Formula, Space group, System, Functional, Remark, Specific surface energy [J/m2], expt.
alumina (11-20), R-3, 9.6 Å thick layer, r2SCAN+D4, doubtful: it includes the strain energy of another functional's geometry, 2.15, Al2O3 (phase not stated): mean surface energy 0.905 J/m² (polycrystal)